Calculated properties

1. Rb2LiCrI6, (10-10) surface slab, ≈14-Å-thick layer with the outermost I substituted by Cl, indices in the ordered crystal's lattice basis: SOGGA theoretical energy band gap 1.2 eV
2. Sc3HfO6 (space group P2_1/m): HSE06 theoretical energy band gap 0.0 eV